cubic GeSe by r2SCAN+rVV10 -> rigidity modulus 51 GPa, modulus of elasticity in tension 122 GPa
indium chromium oxide (In<sub>2</sub>CrO<sub>3</sub>) in P2<sub>1</sub>/c, No. 14 by r2SCAN+U -> average volume per atom 15.4 Å³ per atom
palladium titanium sulfide (Pd<sub>3</sub>TiS<sub>4</sub>) in Pm-3n, No. 223, (3 1 0) surface plane by PBEsol (remark: perhaps lowered by a distortion) -> E<sub>surf</sub> 0.38 J/m^2
intermetallic Mg<sub>3</sub>Pd<sub>3</sub>Bi<sub>4</sub> in R3m, No. 160, spin-restricted by r2SCAN+rVV10 -> density 8.63 g/cm^3, atomization energy per atom 3.27 eV atom⁻¹, DOS(E<sub>F</sub>) 0.305 per eV per atom
iridium zinc carbide (IrZn<sub>4</sub>C<sub>3</sub>) in R-3m, No. 166 by r2SCAN -> net magnetization 0.00 Bohr magnetons per atom
PrCd3 in Fm-3m by r2SCAN -> density 8.21 g/cm^3, energy above the lowest-energy combination of other phases 10 meV per atom, DOS(E<sub>F</sub>) 0.33 per eV per atom
BiSb in C2/m, (100) surface by r2SCAN+D4 -> E<sub>surf</sub> 0.22 J/m^2
barium iron tungsten nitride (Ba<sub>3</sub>FeWN<sub>5</sub>) in Pnnm, No. 58 by r2SCAN -> largest site-resolved magnetic moment 3.05 μB, magnetic polarization J 0.00 T, energy of the lowest non-ferromagnetic order relative to the ferromagnetic state -356 meV per magnetic atom
Mo2SbO6 in P42/mnm by r2SCAN+U (remark: not an altermagnet) -> current spin polarization along the optimal direction 0.00 %, largest altermagnetic band splitting 0.00 eV, mean altermagnetic band splitting 0.000 eV
TiTa<sub>4</sub>Se<sub>2</sub>S<sub>6</sub> in P6<sub>3</sub>/mmc, No. 194 by r2SCAN+rVV10 -> E<sub>form</sub> -1.32 eV atom⁻¹
tungsten germanide (W<sub>3</sub>Ge) in Pm-3n, No. 223, spin-restricted by r2SCAN -> E<sub>form</sub> 0.18 eV atom⁻¹
Cu<sub>2</sub>MgSiSe<sub>4</sub> in I-4, No. 82 by r2SCAN -> density 4.68 g/cm^3, energy above the lowest-energy combination of other phases 24 meV per atom, atomization energy per atom 3.67 eV atom⁻¹ [experimental value: Cu2MgSiSe4 (orthorhombic, Pmn21): density = 4.676 g/cm³ (single crystal, calculated from X-ray cell)]